Calculated properties

compound & space group & theory & result \\
\hline
AcNaCs2I6 & Fm-3m & r2SCAN+rVV10 & avg. Bader vol. (Cs) 47.5 Å3; avg. Bader vol. (Na) 9.3 Å3; avg. Bader vol. (Ac) 25.9 Å3; avg. Bader vol. (I) 58.8 Å3 \\
BeNa4Br6 & Cc & r2SCAN+rVV10 & avg. Bader vol. (Na) 10.3 Å3; avg. Bader vol. (Be) 2.1 Å3; avg. Bader vol. (Br) 45.7 Å3 \\
Ga2Au2Ba5 & Cmce & DFT (r2SCAN) & avg. Bader vol. (Ba) 32.2 Å3; avg. Bader vol. (Au) 45.0 Å3; avg. Bader vol. (Ga) 40.8 Å3 \\
Cr3V & Immm & DFT (r2SCAN) & avg. Bader vol. (V) 11.7 Å3; avg. Bader vol. (Cr) 13.3 Å3 \\
Au2NaCs3As2 & Pm & r2SCAN+rVV10 & avg. Bader vol. (Cs) 37.0 Å3; avg. Bader vol. (Na) 13.1 Å3; avg. Bader vol. (Au) 31.4 Å3; avg. Bader vol. (As) 39.5 Å3 \\
Sc6GeC2S3 & C2/m & DFT (r2SCAN) & avg. Bader vol. (Sc) 10.3 Å3; avg. Bader vol. (Ge) 26.6 Å3; avg. Bader vol. (C) 19.1 Å3; avg. Bader vol. (S) 24.7 Å3 \\
Zr6CBr12 & R-3 & r2SCAN+rVV10 & avg. Bader vol. (Zr) 14.4 Å3; avg. Bader vol. (C) 15.1 Å3; avg. Bader vol. (Br) 33.0 Å3 \\
In3IrLa8 & P63mc & DFT (r2SCAN) & avg. Bader vol. (La) 27.8 Å3; avg. Bader vol. (Ir) 35.4 Å3; avg. Bader vol. (In) 42.2 Å3 \\